DFT results

InGaZnO<sub>4</sub> in a low-density amorphous state at 5.24 g/cm³, O atom (bonded to 2 In and 1 Zn; 2.83 Å from the defect) at interstitial H (charge -1; as H on metal; nearest metals In at 1.8 Å, Zn at 2.0 Å, Zn at 2.4 Å, Zn at 2.5 Å and In at 3.2 Å) by r2SCAN meta-GGA (remark: not checked against measurements; a learned potential made the glass; usually not the lowest form at this charge; without the cell's charged background, about 0.2 eV higher per unit of positive charge; with the core hole its sign may differ) → O 1s binding energy shift without final-state effects, relative to the O average in the defect-free film -0.88 eV, initial-state O 1s core-level shift (CLS) from the same atom's binding energy in the pristine structure -0.27 eV
monoclinic HfO<sub>2</sub> (P2<sub>1</sub>/c), H<sub>i</sub> defect, charge 0, spin 1/2, about C1 symmetry, nucleus: O with 1 H at 1.80 Å and 3 Hf at 2.07 to 2.15 Å, 1.8 Å from the atom with the most spin by r2SCAN on HSE06 geometries (remark: this charge is never the stable one; in a test radical the isotropic part was over 25% off the all-electron value) → isotropic hyperfine parameter a for ¹⁷O -81.1 MHz, b(¹⁷O) in A∥ = a + 2b -23.8 MHz
AlN (P6<sub>3</sub>mc), ordered alloy with Sc substituting for 1 of 6 Al atoms, B4 parent lattice, cell formula Al<sub>5</sub>ScN<sub>6</sub>, cell symmetry P31m, total charge 0, shear plane (10-10), shear direction [-12-10], all other stresses zero by r2SCAN meta-GGA → Cauchy shear stress τ under 21% shear deformation 14.7 GPa, Cauchy shear stress τ under 22.3% shear deformation 14.8 GPa, Cauchy shear stress τ under 24.5% shear deformation 14.6 GPa, Cauchy shear stress τ under 28% shear deformation 13.3 GPa
MgO, P<sub>i</sub> defect by r2SCAN with HSE06 band edges (remark: a lower state may be missing; the guest may have taken a host atom's site; the host's gap may be too narrow) → charge-state transition level (-/3-) referenced to the VBM 6.03 eV, charge-state transition level (-/3-) under the CBM 0.51 eV
the reaction CH3CNCH3* → CH3CNCH2* + H* on Al/Rh-terminated RhAl(110) by rev-vdW-DF2 (remark: not checked against measurements) → reaction energy with each species adsorbed separately 0.64 eV
freestanding (100)-oriented monoclinic Hf<sub>0.5</sub>Zr<sub>0.5</sub>O<sub>2</sub> (P21/c) thin film with a thickness of 6 cation layers, layer-by-layer Hf/Zr alternation, 2 O-to-NH substitution(s) per surface in a 27 Å² cell by HSE06 on r2SCAN+rVV10 geometries (remark: not checked against measurements; sensitive to the arrangement of H; the k-mesh can miss a band edge) → IP (average of both sides) 6.38 eV, mean of the top- and bottom-surface EAs 1.51 eV, calculated energy band gap (counting any surface states) 4.87 eV
B<sub>2</sub>Co<sub>2</sub>Y (I4/mmm), geometry optimized at the r²SCAN level by HSE06 + Boltzmann transport with a constant relaxation time (remark: the same calculation in r2SCAN missed its lab check on Hall coefficients for a constant mean free path) → ordinary R<sub>H</sub> at 295 K (H ∥ a, low-field limit, negative if electron-like) 2.11 ×10⁻¹⁰ m³/C, initial slope dρ_H/dB of the ordinary Hall resistivity at 295 K for B ∥ c (negative if electron-like) 1.74 ×10⁻¹⁰ m³/C, ordinary ⟨R<sub>H</sub>⟩ (295 K, B → 0, orientation average) 1.99 ×10⁻¹⁰ m³/C
rutile SnO2 (P42/mnm), Zr on Sn's site, neutral, 1e20 defects/cm³ by PBEsol (partly with r2SCAN force constants) + T-matrix and Boltzmann transport (remark: the same calculation in r2SCAN missed its lab check) → lattice thermal conductivity perpendicular to the c axis at room temperature 30.7 W/(m K), c-axis lattice thermal conductivity κ<sub>L</sub> at room temperature 45.2 W/(m K)
Si–O bond cleavage in Si(OH)<sub>3</sub>-OSn(OH)<sub>3</sub> (tin silicate cluster model) by HF in aqueous solution, 3 additional explicit waters, etchant concentration 1 mol/L, associative mechanism, alternative to the lowest-energy path located by r2SCAN-D4/SMD//B3LYP-D4 (remark: this method missed its lab check; the metal has fewer neighbors than in many solids, so may react far more easily than its film; the metal may hold too few waters; forms with a further bridge, which can be much lower, were left out) → Gibbs free energy of activation ΔG‡ at 25 °C for the greatest climb from the reactants or any previously reached minimum 61.7 kJ mol⁻¹
amorphous 1:2:1 indium-gallium-zinc oxide, Ga atom (bonded to 4 O at 1.85 to 1.91 Å), no defects, quench #3 by LAK on r2SCAN geometries (remark: such values missed their lab check; a learned potential made the glass) → ⁷¹Ga quadrupole coupling C_Q (eQV_zz/h) 18.9 MHz
the gas-phase dissociative ionization e⁻ + TaCpCl4 → TaCl4 + Cp⁺ + 2 e⁻ by B2GP-PLYP-D3(BJ)//ωB97X-D3(BJ) (remark: not checked against measurements) → 0 K thermochemical limit for the reaction 11.39 eV
a-SiO<sub>2</sub> with an OH site density of 4.1 sites/nm², bis(ethylcyclopentadienyl)ruthenium adsorbed on a full inhibitor layer of acetic acid (bound by AcOH + OH* → C2H3O2* + H2O; 3.4 per nm²), 1.45 nm² periodic slab model by transition-state theory on optB88-vdW//r2SCAN+rVV10 (remark: not checked against measurements; one patch of a glass that a learned potential made; the slab has a lower form; with estimated vibrations) → Arrhenius E<sub>des</sub> for intact molecular desorption at 250 °C 1.02 eV, log10 of the rate constant for non-dissociative desorption in s⁻¹ at 150 °C 6.0, log10 of the rate constant for non-dissociative desorption in s⁻¹ at 250 °C 8.4, log10 of the rate constant for non-dissociative desorption in s⁻¹ at 350 °C 9.9
2H-Se<sub>2</sub>W (P6<sub>3</sub>/mmc), K<sub>W</sub> defect, chemical potentials referenced to the elemental phases by HSE06 hybrid DFT (remark: a hybrid suits this metal reservoir poorly; not checked against measurements) → midgap formation energy 5.92 eV, most stable charge state with the Fermi level at midgap -1 e, defect formation energy at the valence band maximum (q = -1) 6.68 eV, defect formation energy at the valence band maximum (q = -2) 7.55 eV
TiAl (P4/mmm), free-standing 0.7 nm thick (110) film, indices of the four-atom cell, 5 atomic layers, both faces Al-terminated, 300 K, current along [001] by PBEsol on rescaled r2SCAN geometries (remark: not checked against measurements; functionals differ widely on its moments) → ballistic conductance per unit width at E − E<sub>F</sub> = -0.2 eV 3.87 G₀/nm, ballistic conductance per unit width at E − E<sub>F</sub> = -0.1 eV 4.23 G₀/nm, ballistic conductance per unit width at E − E<sub>F</sub> = +0.1 eV 6.47 G₀/nm, ballistic conductance per unit width at E − E<sub>F</sub> = +0.2 eV 7.17 G₀/nm
OZn, N<sub>i</sub> defect, minimum-energy configuration at every charge state by r2SCAN meta-GGA (remark: not checked against measurements) → lowest diagonal component of the elastic dipole tensor in its principal axes, for charge state +1 and a Fermi level at the valence band edge (positive if it swells the crystal) 12.6 eV, elastic dipole tensor, middle principal component, q = +1, E<sub>F</sub> at VBM, positive if the defect expands the lattice 13.0 eV, largest principal value of the elastic dipole tensor in charge state +1 with the Fermi level at the VBM (positive for lattice expansion) 15.7 eV
NTa<sub>2</sub> (P-31m), F interstitial migration, along [001], the slowest diffusion direction by RPBE + harmonic transition-state theory on rescaled r2SCAN geometries and vibrations (remark: not checked against measurements; most of the impurity would be trapped at vacancies, so a measured diffusivity would be lower; reaching this path from the most stable site may cost more) → log10 diffusivity (m²/s, T = 100 °C) -21.2, log10 diffusivity (m²/s, T = 400 °C) -14.5, log10 diffusivity (m²/s, T = 800 °C) -11.4, apparent activation energy of the diffusion coefficient at 400 °C 1.11 eV, common logarithm of the diffusion frequency factor D₀ in m²/s at 400 °C -6.2
BH<sub>2</sub>N(CH<sub>3</sub>)<sub>2</sub>(ads) → BHN(CH<sub>3</sub>)<sub>2</sub>(ads) + H(ads) on the Mo(111) surface by optB88-vdW//rev-vdW-DF2 (remark: the same calculation in rev-vdW-DF2 missed its lab check) → E<sub>a</sub> from the adsorbed reactant 0.16 eV, apparent activation energy relative to the gas-phase reactant -1.62 eV
reaction Me-amd* → CH3CNCH3* + CH3N* on Ni/Si-terminated NiSi(111), Me-amd: N,N'-dimethylacetamidinate by optB88-vdW//rev-vdW-DF2 (remark: not checked against measurements) → reaction energy with each species adsorbed separately -0.49 eV
pristine W(110), reaction MoCl5 → MoCl4* + Cl* at a full inhibitor layer of benzaldehyde (bound by benzaldehyde → C7H5O* + ½ H2; 2.0 per nm²), less one molecule per cell,, 1.48 nm² periodic slab model by optB88-vdW//r2SCAN+rVV10 (remark: not checked against measurements) → saddle-point energy relative to the isolated reactants -5.73 eV, transition-state energy relative to the adsorbed state 0.35 eV, ΔE<sub>TS</sub>, inhibited minus uninhibited surface, each at its best site 0.27 eV, reaction energy to the adsorbed products, relative to the separated reactants -6.10 eV
dissociation of adsorbed Si<sub>2</sub>H<sub>6</sub> into 2 adsorbed SiH<sub>3</sub> on the Si-terminated Mo<sub>3</sub>Si(110) surface by RPBE//rev-vdW-DF2 (remark: an earlier saddle may be higher) → apparent activation energy relative to the gas-phase reactant -0.71 eV
FeSi2 (P4/mmm), randomly placed Fe vacancies, 6.2 per 100 lattice sites, or 19% of the Fe sites by DFT (PBEsol) → density of states at the Fermi level 0.27 states/(eV atom)
one indium atom incorporated on the nickel sublattice of NiAl at 2.1 Å below the Al/Ni-terminated (110) face by r2SCAN+rVV10 on rescaled rev-vdW-DF2 geometries (remark: the same calculation in rev-vdW-DF2 missed its lab check on pure metals; metastable, as a structure with a displaced host atom lies over 1 eV lower) → E<sub>sub</sub> (In from InH<sub>3</sub>(g) − 3/2 H<sub>2</sub>(g), Ni to FM bulk Ni) 0.68 eV, segregation energy relative to the equivalent site 4.2 Å below the surface (negative if this site is favored) -0.59 eV
gaseous norbornadiene, name: bicyclo[2.2.1]hepta-2,5-diene by binary-encounter-Bethe (BEB) theory on Hartree-Fock orbitals with an ωB97M-V threshold (remark: not checked against measurements) → energy of the electron-impact ionisation cross-section maximum 74 eV
gaseous Ni(PMe3)4 by PBE0-D3(BJ) → d_Ni-P (central atom-ligand bond) 2.122 Å, intrinsic atomic orbital charge on the central Ni 0.15 e, QTAIM charge on the central Ni -0.15 e
non-crystalline Ga-Zn oxide of metal composition Ga:Zn = 5:1, O atom (bonded to 3 Ga; 3.29 Å from the defect) at an O vacancy (charge 0; the missing O was bonded to 3 Ga; nearest metals Ga at 1.6 Å, Ga at 1.6 Å, Ga at 2.3 Å, Ga at 3.3 Å and Ga at 3.7 Å) by r2SCAN meta-GGA (remark: such values missed their lab check; a learned potential made the glass) → oxygen-17 quadrupolar coupling C_Q 6.32 MHz, quadrupolar asymmetry parameter η<sub>Q</sub> 0.28
reaction CH<sub>2</sub>OH(g) → HOCH(g) + H(g), parent molecule: hydroxymethyl radical by B2GP-PLYP-D3(BJ)//ωB97X-D3(BJ) (remark: not checked against measurements) → bond dissociation energy at 0 K 3.54 eV
W on Ga's site with added H near the interface of amorphous Al2O3 on amorphous InGa3Zn2O8, 0.6 Å into the amorphous InGa3Zn2O8 from interface 1 by HSE06 hybrid DFT (remark: one site in one model; the passivant doesn't stay bonded at the defect) → net magnetic moment (spin only) in charge state +4 0.00 Bohr magnetons
Re on Mo's site beside O on S's site in free-standing monolayer 2H-MoS2 by HSE06 hybrid DFT (remark: such sites, shapes and spins missed their lab check) → d<sub>min</sub>(O–Re) in charge state -1 2.03 Å, q<sub>Bader</sub>(O), charge state -1 -1.07 e
zinc blende BN, La<sub>B</sub> defect by HSE06 hybrid DFT → nearest-neighbour distance d<sub>NN</sub> of La (neighbour: N), charge +2 1.88 Å, magnitude of the La displacement from its lattice site for defect charge +2 0.34 Å, nearest-neighbour distance d<sub>NN</sub> of La (neighbour: N), charge +1 1.96 Å, magnitude of the La displacement from its lattice site for defect charge +1 0.20 Å, nearest-neighbour distance d<sub>NN</sub> of La (neighbour: N), charge 0 2.03 Å, magnitude of the La displacement from its lattice site for defect charge 0 0.02 Å
ZrO<sub>2</sub> (polar orthorhombic Pca2₁) doped with Ca on 3.12% of the cation sublattice and charge-balanced by vacancies on 1.56% of O sites, (001) film under -1% biaxial strain, one quasirandom Zr<sub>31</sub>CaO<sub>63</sub> supercell, lowest of the unconstrained polarization-reversal paths found, 32 f.u. reversed by r2SCAN+rVV10 (remark: not checked against measurements) → polarisation switching barrier 26.9 meV per formula unit
gaseous Hf(MeCp)⁻, anion of: (methylcyclopentadienyl)hafnium by ωB97M-V//ωB97X-D3(BJ) (remark: a ground state's spin is unsure; more diffuse functions might bind the anion more) → multiplicity of the most stable spin state 3
the gas-phase dissociation CHI2 → CI2 + H by r2SCAN-D4//ωB97X-D3(BJ) (remark: not checked against measurements) → bond dissociation energy at 0 K 3.89 eV